formula  symmetry  case  method  remark  EA [eV]
GeBi₂Te₄  R3m, No. 160  2D slab, 1-layer  rVV10  doubtful  4.5
Sb₂Se₂Te  R3̄m, No. 166  2D slab, 1-layer  PBE+D3  -  4.6
SnPtSe₂S₂  -  2D slab  DFT (PBEsol)  -  4.8
WMoS4  -  sheet  DFT (PBE)  -  4.0